Computed values

We ran RPBE on S grain-boundary diffusion in the Σ = 11 (113)[1-10] symmetric tilt GB of FCC Cu (remark: the same calculation in r2SCAN missed its lab check) and found that its E_a along [1-10], with any defect formation energy included is 1.09 eV, its E_a along [33-2], with any defect formation energy included is 1.29 eV, its activation energy difference relative to bulk diffusion, along the easiest direction is -0.19 eV and its minimum Q_gb plus segregation energy, relative to lattice diffusion is -0.49 eV.